{"compound": "TiSnS2Se2", "space_group": "Pm", "method": "rVV10", "formation energy per atom [eV/atom]": -0.77}
{"compound": "rhombohedral In3AlAs4 (indium aluminum arsenide)", "space_group": "R3m, no. 160", "method": "r²SCAN+rVV10", "remark": "doubtful: it includes the strain energy of another functional's geometry", "formation energy per atom [eV/atom]": -0.40}
{"compound": "cubic Ag7Cu intermetallic", "space_group": "Fm-3m, no. 225", "method": "MACE-MPA-0 (machine-learned potential)", "formation energy per atom [eV/atom]": 0.05}
{"compound": "tetragonal ScNaF4 (scandium sodium fluoride)", "space_group": "P4/mmm, no. 123", "method": "SevenNet-0 (machine-learned potential)", "formation energy per atom [eV/atom]": -3.50}
{"compound": "triclinic SnZnLi2S3Se", "space_group": "P1, no. 1", "method": "WC", "remark": "doubtful: it includes the strain energy of another functional's geometry", "formation energy per atom [eV/atom]": -0.88}
{"compound": "tetragonal KRb5O2Te", "space_group": "P4/mmm, no. 123", "method": "DFT (r2SCAN)", "formation energy per atom [eV/atom]": -1.09}
{"compound": "Ag3Al", "space_group": "P63/mmc", "method": "MS0", "formation energy per atom [eV/atom]": -0.15}
{"compound": "MgHfRh4Zn2", "space_group": "P4/mmm", "method": "optB88-vdW", "remark": "doubtful: it includes the strain energy of another functional's geometry", "formation energy per atom [eV/atom]": -0.62}
{"compound": "hexagonal Cd3SeTe2", "space_group": "P63mc, no. 186", "method": "SOGGA", "formation energy per atom [eV/atom]": -0.37}
{"compound": "cubic RhPtGe (rhodium platinum germanide)", "space_group": "F-43m, no. 216", "method": "hybrid DFT (HSE06)", "formation energy per atom [eV/atom]": -0.66}
{"compound": "Cd4ZnS5", "space_group": "R3m", "method": "DFT (PBEsol)", "formation energy per atom [eV/atom]": -0.66}
{"compound": "rhombohedral HfTeCl2", "space_group": "R3m, no. 160", "method": "RPA@r²SCAN", "formation energy per atom [eV/atom]": -1.05}
{"compound": "tetragonal ZrCo3Al2 intermetallic", "space_group": "P4/mmm, no. 123", "method": "DFT (r2SCAN)", "formation energy per atom [eV/atom]": -0.37}
{"compound": "tetragonal InRu2Al3 intermetallic", "space_group": "P4/mmm, no. 123", "method": "DFT (PBEsol)", "formation energy per atom [eV/atom]": -0.41}
{"compound": "hexagonal Au5Cd intermetallic", "space_group": "P-62m, no. 189", "method": "r²SCAN+SOC", "formation energy per atom [eV/atom]": -0.10}
{"compound": "monoclinic BiTaO4 (bismuth tantalum oxide)", "space_group": "Cm, no. 8", "method": "DFT-LDA", "remark": "doubtful: it includes the strain energy of another functional's geometry", "formation energy per atom [eV/atom]": -2.46}
{"compound": "rhombohedral Mg3CdS3Se", "space_group": "R3m, no. 160", "method": "DFT (PBEsol)", "formation energy per atom [eV/atom]": -1.17}
{"compound": "monoclinic GaB4As5", "space_group": "Cm, no. 8", "method": "MACE-MPA-0 (machine-learned potential)", "formation energy per atom [eV/atom]": 0.05}
{"compound": "trigonal ZrPdTe4 (zirconium palladium telluride)", "space_group": "P-3m1, no. 164", "method": "PET-OMat-S (machine-learned potential)", "formation energy per atom [eV/atom]": -0.60}
{"compound": "tetragonal V4CoAg intermetallic", "space_group": "P4/mmm, no. 123", "method": "r²SCAN+rVV10", "formation energy per atom [eV/atom]": 0.12}
{"compound": "Y2OS2", "space_group": "Cmc21", "method": "rVV10", "formation energy per atom [eV/atom]": -2.81}
{"compound": "rhombohedral CsRb2BiF6 (cesium rubidium bismuth fluoride)", "space_group": "R3, no. 146", "method": "PET-MAD-S 1.6 (machine-learned potential)", "formation energy per atom [eV/atom]": -2.85}
{"compound": "MgCdI2", "space_group": "P63/mmc", "method": "PET-OMAD-S (machine-learned potential)", "formation energy per atom [eV/atom]": -0.68}
{"compound": "cubic W3Mo5 intermetallic", "space_group": "Im-3m, no. 229", "method": "PET-OMat-S (machine-learned potential)", "formation energy per atom [eV/atom]": -0.01}
{"compound": "monoclinic Rb2KTlI4 (rubidium potassium thallium iodide)", "space_group": "P2/m, no. 10", "method": "r²SCAN+SOC", "formation energy per atom [eV/atom]": -1.57}
{"compound": "Nb2CuSn", "space_group": "P4/mmm", "method": "hybrid DFT (HSE06)", "formation energy per atom [eV/atom]": -0.13}
{"compound": "orthorhombic In4GaSb5 (indium gallium antimonide)", "space_group": "Imm2, no. 44", "method": "SOGGA11", "formation energy per atom [eV/atom]": 0.04}
{"compound": "hexagonal ZrMoC2 (zirconium molybdenum carbide)", "space_group": "P63/mmc, no. 194", "method": "DFT (PBEsol)", "formation energy per atom [eV/atom]": -0.60}
{"compound": "rhombohedral Na4BaP2 (sodium barium phosphide)", "space_group": "R-3m, no. 166", "method": "DFT (r2SCAN)", "formation energy per atom [eV/atom]": -0.67}
{"compound": "TiZrMoSi6", "space_group": "P2", "method": "MACE-MPA-0 (machine-learned potential)", "formation energy per atom [eV/atom]": -0.49}
{"compound": "orthorhombic HgZn3Te4 (mercury zinc telluride)", "space_group": "Pmm2, no. 25", "method": "PET-OMAD-S (machine-learned potential)", "formation energy per atom [eV/atom]": -0.33}
{"compound": "orthorhombic IrTiGeSi", "space_group": "Cmmm, no. 65", "method": "hybrid DFT (HSE06)", "remark": "doubtful: it relaxed to a cell whose proportions differ from the given one's by over 8%", "formation energy per atom [eV/atom]": -0.41}